Calculated properties

DFT (PBEsol) gives CaPtP (space group P213) a Poisson's ratio (Hill average) of 0.352, a longitudinal speed of sound in a polycrystal of 4.393 km/s, a transverse speed of sound in a polycrystal of 2.100 km/s and an elastic Debye temperature of 260.2 K.

RPA@r2SCAN gives Ta3Mn3Co3Al2Ga (space group No. 44) an energy of formation of -0.34 eV/atom.

r2SCAN+D3(BJ) predicts that a neutral selenium vacancy (site 2 of 3) in ordered GaSe0.75S0.25 (space group No. 31) (cell size N_atoms = 32) has a mean outward shift of the defect site's first shell of neighbours of -0.129 Å and a largest shift of a host atom of 0.383 Å.

HSE06+D3 predicts that ordered BiSbSe0.5Te2.5 (space group No. 10) has a median energy of the optical transitions of 2.427 eV and an energy of mixing from Sb4SeTe5 and Bi4SeTe5 in the P2/m structure of 5.019 meV/atom.

r2SCAN meta-GGA predicts that the ordered Cd0.2Zn0.8O(100) surface (space group No. 82) (d_slab = 3.7 Å) has an electron affinity of 4.82 eV.

DFT (PBEsol) predicts that strontium-site yttrium in SrMg2Bi2 (space group No. 2) (1 of 5 replaced) has a substitution energy of 1.40 eV.

rMS-RPBEl predicts that calcium-site barium in CaY3 (space group No. 194) (1 of 6 replaced) (remark: doubtful: it includes the strain energy of another functional's geometry) has a substitution energy of 0.35 eV.

r2SCAN+SOC gives W3FeB3 (space group No. 63) a density of states within about 0.4 eV of the Fermi level of 0.490 states/eV per atom.

PET-OMat-S+D3(BJ) (machine-learned potential) gives ordered YSc4Al0.5Ga0.5N6 (space group No. 8) a transverse speed of sound in a polycrystal of 5.154 km/s and an elastic Debye temperature of 756.7 K.

DFT (PBEsol) predicts that the half-Heusler ScNiSb(110) surface (d_slab = 6.4 Å) has a work function of 4.06 eV.

r2SCAN meta-GGA gives CaMnF6 (space group No. 12) a volume of 15.1 Å³/atom.

rMS-RPBEl predicts that the V2AuS4(110) surface (space group No. 44) (d_slab = 15.3 Å) (remark: doubtful: it includes the strain energy of another functional's geometry) has a surface energy of 0.74 J/m2.

HSE06 hybrid DFT gives the TeSO4(010) surface (space group No. 46) (d_slab = 12.3 Å) a calculated smallest direct gap of 4.628 eV.

r2SCAN meta-GGA gives CaZrGe2O7 (space group No. 5) (remark: doubtful) a hole mass (harmonic mean over directions) of 2.139 m_e.

r2SCAN+D3(BJ) predicts that a neutral arsenic vacancy in CaAsN (space group No. 11) (cell size N_atoms = 48) (remark: doubtful: the moment doesn't fit the electron count, so bands are partly filled on this k-mesh) has a calculated gap between filled and empty levels of 0.000 eV.

HSE06 hybrid DFT gives the Au4Al3(110) surface (space group No. 139) (d_slab = 9.8 Å) (remark: doubtful: it includes the strain energy of another functional's geometry) a surface energy of 0.70 J/m2.

MACE-MPA-0 (machine-learned potential) gives MgSn2 (space group No. 12) (remark: doubtful: it relaxed to a cell whose proportions differ from the given one's by over 8%) a volume of 25.4 Å³/atom.

WC gives RuFeRhGa (space group F-43m) a net moment of 1.02 μB/atom.

TASK gives CoS26 (space group No. 1) a largest spin moment on one atom of 2.249 μB.

r2SCAN meta-GGA predicts that H substituting for Ga in InGaZnO4 (space group R3m) (1 in 4) has a lattice constant a of 3.360 Å, a lattice constant c of 24.74 Å, a mean distance from the doped site to its 5 nearest neighbours of 2.132 Å and a change in volume per atom of -1.115 %.

SevenNet-0 (machine-learned potential) gives Sr2IrCuO6 (space group I4/m) (remark: not the ground state; doubtful: it relaxed to a cell whose proportions differ from the given one's by over 8%) a lowest optical phonon at the zone centre (negative if imaginary) of 109.8 cm⁻¹.

SOGGA predicts that HfCrAuSi2 (space group I-4m2) has a calculated band gap of 0.00 eV.

HSE06 hybrid DFT gives the Hf3IrAu2Al3(10-10) surface (space group No. 189) (d_slab = 5.8 Å) a work function of 3.53 eV.

WC gives TiWNiCu (space group P4mm) (remark: doubtful: the average over energy may be far from the value at the Fermi level itself, and can even change the other way) a density of states within about 0.4 eV of the Fermi level of 0.929 states/eV per atom.

rev-vdW-DF2 predicts that magnesium-site cadmium in ordered CaMg0.5Zn1.5 (space group No. 194) (1 of 6 replaced) has a density of states within about 0.4 eV of the Fermi level of 0.550 states/eV per atom.

DFT-LDA gives La2NiGa6 (space group No. 225) a density of states within about 0.2 eV of the Fermi level of 0.304 states/eV per atom.

PET-MAD-S 1.6 (machine-learned potential) predicts that YIrPtSi2 (space group P4/nmm) has a shear modulus (Hill average) of 61.45 GPa, a Young's modulus (Hill average) of 162.4 GPa, an elastic constant C11 of 246.7 GPa, an elastic constant C12 of 94.40 GPa, an elastic constant C13 of 115.8 GPa and an elastic constant C33 of 222.0 GPa.

HSEsol gives a neutral W-on-Mo antisite in WMoRu5Co (space group Amm2) (32-atom cell) a density of states within about 0.4 eV of the Fermi level of 0.608 states/eV per atom.

rev-vdW-DF2 predicts that Hf2ZrTiAsS7 (space group No. 1) (close dopant pair) (remark: doubtful: it includes the strain energy of another functional's geometry) has an interaction energy of the pair (negative for attraction) of -1.115 eV.

r2SCAN meta-GGA gives the RuNi4Al5(100) surface (space group No. 12) (d_slab = 17.8 Å) a mean distance to the nearest neighbour of 2.440 Å, a distance between the film's outermost nuclei of 16.50 Å and a shortest distance between two atoms of 2.333 Å.

r2SCAN meta-GGA gives FeCo2PtNi4 (space group No. 47) a lattice constant a of 3.586 Å, a lattice constant b of 3.653 Å and a lattice constant c of 6.995 Å.

DFT (PBEsol) predicts that bromine-site selenium in KHBr2 (space group No. 140) (1 of 16 replaced) has a substitution energy of 2.51 eV.